Within r²SCAN, the (110) surface plane of lead telluride [#225] (16.2 Å slab cut with a step profile, in-plane cell lengths 6.54 and 9.24 Å, Te lying 2.23 Å inward of the outermost atom) is found to have a Bader effective charge Q of -0.74 e and a shortest Te-Pb interatomic distance of 3.036 Å.

The (111) surface plane of cadmium telluride [#216] (one face of a slab cut with steps, 18.9 Å thick, lateral cell 9.27 by 9.27 Å, included angle 60°, Te lying 0.02 Å under that face's outermost atom) was studied in r²SCAN (remark: may depend on the slab's thickness), where its Bader effective charge Q equals -0.50 e and its shortest Te-Cd interatomic distance equals 2.74 Å.

Within r²SCAN, the (100) surface plane of cobalt disilicide [#225] (fluorite-type structure, 15.9 Å slab, with a stepped cut in a cell of 5.31 × 5.31 Å, for the outermost Co atom) (remark: r2SCAN probably overstates the clean faces' magnetism) is found to have a Bader effective charge Q of -0.43 e, a shortest Co-Si interatomic distance of 2.278 Å and an on-site magnetic moment m of 1.16 μB.

The (111) surface plane of sodium chloride [#225] (16.2 Å thick slab, stepped cut, 7.92 × 7.92 Å surface cell, γ = 60°, topmost Na atom on one of the two faces) was studied in r²SCAN (remark: may depend on the slab's thickness), where its Bader effective charge Q equals 0.88 e and its shortest Na-Cl interatomic distance equals 2.583 Å.

Within r²SCAN, the (111) surface plane of titanium nitride [#225] (one face of a slab cut with steps, 17.1 Å thick, lateral cell 5.98 by 5.98 Å, included angle 60°, Ti lying 1.92 Å under that face's outermost atom) (remark: r2SCAN probably overstates the clean faces' magnetism) is found to have a Bader effective charge Q of 1.93 e and a shortest Ti-N interatomic distance of 2.093 Å.

Within r²SCAN, the (0001) surface plane of silica [#152] (α-quartz structure, 16.2 Å slab, cut between atomic planes 0.54 Å apart, with O outermost on both sides, reconstructed in a cell of 4.91 × 8.51 Å, for the O atom 2.33 Å below the outermost atom) (remark: may depend on the slab's thickness; the slab may have begun to change phase, so it may depend on the thickness) is found to have a Bader effective charge Q of -1.64 e and a shortest O-Si interatomic distance of 1.619 Å.

Within r²SCAN, the (100) surface plane of tungsten disilicide [#139] (C11b structure, 16.1 Å slab, with a stepped cut in a cell of 3.21 × 15.60 Å, for the outermost Si atom) is found to have a Bader effective charge Q of -0.13 e and a nearest-neighbour Si-Si distance of 2.513 Å.

Within r²SCAN, the (100) surface plane of platinum dialuminide [#225] (fluorite-type structure, 17.7 Å slab, with a stepped cut in a cell of 4.17 × 8.34 Å, on one of the slab's two faces, for the Pt atom 0.43 Å below the outermost atom) is found to have a Bader effective charge Q of -2.56 e and a shortest Pt-Al interatomic distance of 2.4 Å.

The (110) surface plane of hafnium nitride [#225] (16.0 Å slab cut with a step profile, in-plane cell lengths 4.52 and 6.40 Å, N lying 1.51 Å inward of the outermost atom) was studied in r²SCAN (remark: r2SCAN probably overstates the clean faces' magnetism), where its Bader effective charge Q equals -1.85 e, its shortest N-Hf interatomic distance equals 2.057 Å and its on-site magnetic moment m equals 0.01 μB.

The (100) surface of TaN [Fm-3m] (15.4 Å slab, cut between atomic planes 2.20 Å apart, with Ta and N outermost on both sides, reconstructed in a cell of 4.40 × 4.40 Å, for the Ta atom 0.36 Å below the outermost atom) was studied in r²SCAN (remark: in r2SCAN the structure is unstable, or nearly so, even before it's strained; may depend on the slab's thickness; r2SCAN probably overstates the clean faces' magnetism), where its Bader effective charge Q equals 1.86 e and its shortest Ta-N interatomic distance equals 2.08 Å.

Within r²SCAN, the (111) surface plane of tantalum carbide [#225] (one face of a slab cut with steps, 15.5 Å thick, lateral cell 6.31 by 6.31 Å, included angle 60°, Ta lying 2.07 Å under that face's outermost atom) is found to have a Bader effective charge Q of 2.05 e and a shortest Ta-C interatomic distance of 2.215 Å.

The (100) surface of RhAl [Pm-3m] (17.9 Å slab, with a stepped cut in a cell of 4.21 × 4.21 Å, for the outermost Al atom) was studied in r²SCAN (remark: r2SCAN probably overstates the clean faces' magnetism), where its Bader effective charge Q equals 1.42 e and its shortest Al-Rh interatomic distance equals 2.463 Å.

Within r²SCAN, the (110) surface of TiC [Fm-3m] (15.3 Å slab, with a stepped cut in a cell of 4.33 × 6.12 Å, for the Ti atom 1.46 Å below the outermost atom) is found to have a Bader effective charge Q of 1.73 e and a shortest Ti-C interatomic distance of 2.048 Å.

The (100) surface plane of nickel monoaluminide [#221] (17.2 Å slab cut with a step profile, in-plane cell lengths 2.86 and 5.72 Å, Ni lying 1.32 Å inward of the outermost atom) was studied in r²SCAN (remark: r2SCAN probably overstates the clean faces' magnetism), where its Bader effective charge Q equals -1.53 e and its shortest Ni-Al interatomic distance equals 2.411 Å.

The (110) surface plane of barium fluoride [#225] (fluorite-type structure, 15.3 Å slab, with a stepped cut in a cell of 4.38 × 12.39 Å, for the outermost F atom) was studied in r²SCAN, where its Bader effective charge Q equals -0.87 e and its shortest F-Ba interatomic distance equals 2.649 Å.

Within r²SCAN, the (111) surface plane of ruthenium aluminide [#221] (15.5 Å slab cut with a step profile, in-plane cell lengths 4.22 and 7.30 Å, Al lying 0.54 Å inward of the outermost atom) (remark: r2SCAN probably overstates the clean faces' magnetism) is found to have a Bader effective charge Q of 1.60 e, a shortest Al-Ru interatomic distance of 2.465 Å and an on-site magnetic moment m of 0.02 μB.

Within r²SCAN, the (100) surface plane of carbon [#227] (slab t = 19.6 Å, layer spacing at cut d = 0.89 Å, reconstructed cell a = 2.52 Å, b = 5.03 Å, C site 0.68 Å below top atom) is found to have a Bader effective charge Q of 0.04 e and a nearest-neighbour C-C distance of 1.507 Å.

The (111) surface of ZrC [Fm-3m] (16.3 Å slab, with a stepped cut in a cell of 6.66 × 6.66 Å at 60°, for the Zr atom 1.35 Å below the outermost atom) was studied in r²SCAN (remark: may depend on the slab's thickness; r2SCAN probably overstates the clean faces' magnetism), where its Bader effective charge Q equals 1.64 e, its shortest Zr-C interatomic distance equals 2.188 Å and its on-site magnetic moment m equals 0.08 μB.

The (100) surface plane of silicon [#227] (outermost Si atom, slab thickness 19.0 Å, interlayer spacing at the cut 1.36 Å, surface reconstruction in a 7.69 × 7.69 Å² cell) was studied in r²SCAN, where its Bader effective charge Q equals 0.35 e and its nearest-neighbour Si-Si distance equals 2.332 Å.

The (110) surface plane of lithium fluoride [#225] (15.5 Å thick slab, stepped cut, 3.99 × 5.64 Å surface cell, topmost F atom) was studied in r²SCAN, where its Bader effective charge Q equals -0.92 e and its shortest F-Li interatomic distance equals 1.916 Å.

Within r²SCAN, the (100) surface plane of purple plague [#225] (fluorite-type structure, 18.0 Å slab, with a stepped cut in a cell of 4.25 × 8.49 Å, for the Al atom 1.24 Å below the outermost atom) is found to have a Bader effective charge Q of 1.84 e and a shortest Al-Au interatomic distance of 2.457 Å.